We ran LDA on Mg3La3Cu2AuZn3 (space group Imm2) (remark: doubtful: it includes the strain energy of another functional's geometry) and found that its ΔE_mix vs. F-43m MgLaCuZn and F-43m MgLaAuZn is 2.421 meV/atom.